Simulation summary

At the DFT (r2SCAN) level, interfacial Au in the Cu(111)/Ta-TaN(0001) coincidence interface (Ta-terminated TaN, WC structure type) (area per solute 0.66 nm², supercell with 4:3 surface cells, rotation angle 30°, in-plane strains in TaN of -0.6% and -0.6%) (remark: not checked against measurements; an idealized interface, with no sites tried inside the TaN; the host has moments that may be an artifact; the conductor would break within itself first) shows a free-surface segregation energy from a substitutional site in bulk Cu (negative if bound) (solute on the TaN fracture surface) of -1.04 eV.
According to DFT (r2SCAN), tungsten at the [1-10] tilt Σ11 (332) symmetric coincidence-site-lattice grain boundary in FCC Cu (A = 1.20 nm² per solute) (remark: not checked against measurements) has a free-surface segregation energy from a substitutional site in bulk Cu (negative if bound) (solute at its most stable site on either fracture surface) of -0.06 eV.